Calculated properties

Crystal, Functional, Remark, Fraction of the nitride etch rate due to the additive, TS energy of the additive-assisted pathway on oxide [eV], log10 of the nitride etch rate in nm/min, log10 of the nitride selectivity
HF assisted by trifluoroacetic acid at T = 230 °C and P = 1000 Pa, "PySCF (B3LYP, small basis)", "the pressure is the additive's, beside 1,000 Pa of HF", 0.66, 0.10, -1.95, 2.41